formula & system & method & remark & result \\
\hline
Pca2₁ ZrO$_2$ & (011) film at -3% biaxial strain, uniform polarization reversal with oxygen crossing the cation planes, through Pbcm & LDA & not checked against measurements & switching barrier 117.5 meV per formula unit; spontaneous polarization (half the charge switched along c) 65.3 μC/cm² \\
otherwise clean AlSb(110) & reaction Cl* + H* → HCl(g) (recombinative desorption) at two bonded surface atoms (Al-Cl and Sb-H), 1.61 nm² cell & r2SCAN+rVV10 & this method missed its lab check on barriers & activation barrier 1.45 eV; reverse barrier (from the adsorbed products) 0.15 eV; overall barrier (largest rise from any state to a later one, desorption included) 1.67 eV \\
amorphous Ga-Zn mixed oxide with a molar Ga-to-Zn ratio of 1:1 & O atom (bonded to 1 Ga and 2 Zn; 3.76 Å from the defect) at an O vacancy (charge 0; the missing O was bonded to 1 Ga and 3 Zn; nearest metals Zn at 1.4 Å, Zn at 1.8 Å, Zn at 2.1 Å, Ga at 2.2 Å and Ga at 3.5 Å) & r2SCAN & not checked against measurements; a learned potential made the glass; with the core hole its sign may differ & initial-state O 1s binding-energy shift (relative to its element's mean in the defect-free film) -0.44 eV; initial-state O 1s binding-energy shift (relative to the same atom without the defect) 0.03 eV \\
gas-phase reaction Zr(NH$_2$)Cl$_3$ + NH$_3$ → Zr(NH$_2$)$_2$Cl$_2$ + HCl & - & transition-state theory with Eckart tunneling on ωB97M-V//ωB97X-D3(BJ) & this method missed its lab check on rates; a lower saddle may exist & log10 of the rate constant in cm³ molecule⁻¹ s⁻¹ (100 °C, high-pressure limit) -25.1; log10 of the rate constant in cm³ molecule⁻¹ s⁻¹ (200 °C, high-pressure limit) -22.7; log10 of the rate constant in cm³ molecule⁻¹ s⁻¹ (300 °C, high-pressure limit) -21.0; log10 of the rate constant in cm³ molecule⁻¹ s⁻¹ (400 °C, high-pressure limit) -19.9 \\